Q: What does DFT-HSE06 give for C4H4ILiO5 (space group P21/c)?
A: The calculated smallest valence-to-conduction band separation at the same k-point is 3.64 eV, the calculated E_gap with SO coupling is 3.40 eV and the calculated Eg^dir (with SOC) is 3.52 eV.

Task: estimate the r²SCAN+rVV10 result for CsLiReBr6 (space group P-31c).
Answer: energy offset ΔE to the next same-spin valence band 0.00 eV